DFT results

r2SCAN run on VMoB3 (Amm2), SL with (m, n) = (1, 1) finished: average nearest-neighbor distance around Mo (CN = 7) = 2.319 Å